Simulation summary

* Hf4MnFeIr2 (P4/nmm), superlattice with 2/2 periodicity: SevenNet-0 (machine-learned potential) Voigt–Reuss–Hill shear modulus 15.03 GPa, Young's modulus (Voigt–Reuss–Hill average) 43.82 GPa, Poisson's ratio from the Hill-averaged bulk and shear moduli 0.458, longitudinal wave velocity of the polycrystalline aggregate 3.574 km s⁻¹, transverse wave speed c_T in a polycrystalline solid 1.000 km s⁻¹, θ_D from elastic constants 132.9 K
* silicon diselenide (I-42d): PBEsol Voigt–Reuss–Hill shear modulus 15.34 GPa, Young's modulus (Voigt–Reuss–Hill average) 37.71 GPa, C11 45.95 GPa, C12 -1.66 GPa, C13 22.81 GPa, C33 38.43 GPa